Task: estimate the r2SCAN+rVV10 result for a 2D form of orthorhombic PbBr2 [Pnma] (1L nanosheet).
Answer: m_e* 0.33 m₀

Task: estimate the PBE+D3(BJ) result for SnPtS4 [P2/m].
Answer: m_e* 0.47 m₀

Q: What does r2SCAN+D4 give for monoclinic Sb4S3SeTe2 [Pm]?
A: The m_e* is 0.18 m₀.

Task: estimate the LDA result for orthorhombic K2SnO3 [Pnma].
Answer: m_e* 0.41 m₀

Q: What does r2SCAN give for orthorhombic Sc4AlInN6 [Cmmm] (remark: doubtful)?
A: The m_e* is 0.31 m₀.

Task: estimate the LDA result for quartz-type GaAsO4.
Answer: m_e* 0.42 m₀

Q: What does rev-vdW-DF2 give for orthorhombic Mo3WSe2Te6 [Pmm2]?
A: The m_e* is 0.61 m₀.

Task: estimate the r2SCAN+D3(BJ) result for a 2D form of 3R-MoS2 [R3m] (1L nanosheet).
Answer: m_e* 0.43 m₀